First-principles data

1. diffusion of the pair of substitutional Cl and a vacancy on Si sites along the (011) twin boundary in MnP-type NiSi: DFT (r2SCAN) (remark: not checked against measurements) segregation energy from the same defect in bulk NiSi (negative if bound) -0.42 eV